Computed values

Within r2SCAN, an In atom (neighbours O at 2.06, 2.14, 2.16, 2.20 and 2.20 Å; H at 2.17 Å; nearest metal Ga at 2.97 Å; 2.17 Å from the defect) at an O vacancy holding one H (charge 0; as H on metal; the missing O was bonded to 3 In and 1 Zn; nearest metals Zn at 1.8 Å, In at 1.9 Å, In at 2.3 Å, In at 2.3 Å and Ga at 3.5 Å) in amorphous InGaZnO4 (a-InGaZnO4) (remark: a learned potential made the glass; it may ionize in a larger cell; this form is never the stable one in HSE06) is found to have a s-orbital spin population in the atom's PAW sphere of 0.007 electrons, a spin-up minus spin-down p occupancy of the atom's PAW sphere of 0.004 electrons and an atomic d spin population ρd within the PAW radius of 0.003 electrons. Within DD-RSH-CAM, Be on the Mg site (Be_Mg) in magnesium aluminate spinel in Fd-3m is found to have a shortest Be–O separation, defect charge +2 of 1.66 Å, a magnitude of the Be displacement from its lattice site for defect charge +2 of 0.31 Å, a shortest Be–O separation, defect charge +1 of 1.63 Å, a magnitude of the Be displacement from its lattice site for defect charge +1 of 0.56 Å, a shortest Be–O separation, defect charge 0 of 1.78 Å and a magnitude of the Be displacement from its lattice site for defect charge 0 of 0.00 Å. an O vacancy near the o-Hf0.5Zr0.5O2(100)/a-Al2O3 interface (0.8 Å into the orthorhombic Hf0.5Zr0.5O2 from interface 1, at a site bonded to 1 Al + 1 Hf + 1 Zr) was studied in HSE06 (remark: one site in one model; this method missed its lab check), where its ε(+1/0) − E_VBM, a-Al2O3 equals 4.32 eV and its (+1/0) charge transition level below the CBM of amorphous Al2O3 equals 1.12 eV. A surface Zr atom (bonded to 7 O, and to O of the adsorbate; 1.4 Å below the adsorbate-free surface's top heavy atom) beside reacted SiMe3(OMe) (split into C3H9Si (on O) and CH3O (on Zr)) on clean monoclinic ZrO2(-111) surface (coverage 0.75 per nm²) was studied in PBEsol ΔSCF on r2SCAN+rVV10 geometries (remark: its lab check passed, but had no case like this; its calibration, in a metal, may not carry over; other products may be lower; less sure for a transition metal in a compound), where its Zr 3d5/2 core-level binding energy (CLBE, from the surface's pre-adsorption vacuum level, aligned to one measured peak) equals 186.14 eV. the conversion of gaseous WOCl4 + CO into solid W and gaseous CO2 + 2 Cl2 was studied in ωB97M(2) with measured sublimation enthalpies (remark: the same calculation in ωB97M-V missed its lab check), where its change in enthalpy on reaction, ΔH, at 298 K equals 4.54 eV. Lithium interstitial at the Ga-core 90-degree Shockley partial in cubic gallium arsenide (GaAs) in F-43m (Burgers vector 1/6⟨112⟩, line along ⟨110⟩, glide plane (111), core structure: glide set, with the double-period reconstruction, one defect per 16.0 Å of line) was studied in HSE06 on r2SCAN geometries (remark: the same calculation in r2SCAN missed its lab check in Si; includes the potential of a charged line, which depends on the cell), where its defect–dislocation interaction energy, attraction counted as positive, Fermi energy 0.45 eV above the valence band edge equals 0.59 eV and its defect–dislocation interaction energy, attraction counted as positive, Fermi energy 1.19 eV above the valence band edge equals 0.59 eV. The band of the bend of OH bonded to Si (mixed with the Si-O stretch of OH bonded to Si; motion of the slab's own bonds; the lower in wavenumber of 2 such; 2 modes per cell) at the reacting site after the step O-SiMe3* + MoO2Cl2 → O-MoO2Cl* + SiMe3Cl (earlier: SiMe3(NMe2) binds at O-H and loses NMe2 as HNMe2) on α-cristobalite SiO2(101) with 4.9 single silanols per nm² (1.6 nm² cell) was studied in r2SCAN+rVV10 (remark: such values missed their lab check in r2SCAN+rVV10; the product may have lower forms; less sure, as it couples to atoms that were held), where its lowest harmonic frequency in the band equals 857 cm-1, its harmonic wave number of the uppermost mode in the band equals 885 cm-1, its band position in the harmonic approximation with the electric vector perpendicular to the surface equals 884 cm-1 and its harmonic frequency ω as probed by a surface-parallel IR field equals 861 cm-1. Within PBEsol ΔSCF on r2SCAN+rVV10 geometries, a C atom (in C2H5O; bonded to 3 H and C) of reacted Si(OEt)4 (split into C6H15FO3Si (with F from the slab, with no bond to the surface) and C2H5O (on Si)) on Si(100)-(2×1):F with F–Si–Si–F dimers (coverage 0.85 per nm²) (remark: its lab check passed, but had no case like this; other products may be lower) is found to have a C 1s core-level binding energy (CLBE, from the surface's pre-adsorption vacuum level, aligned to one measured peak) of 290.03 eV.